DFT results

Task: estimate the r2SCAN meta-GGA result for CaPd2P in Pnma, #62.
Answer: reflectance at 450 nm 43 %, reflectance at 550 nm 42 %, reflectance at 633 nm 46 % and reflectance at 650 nm 45 %

Task: estimate the r2SCAN meta-GGA result for Mo2RhPt6 in C2/m.
Answer: formation enthalpy -0.29 eV per atom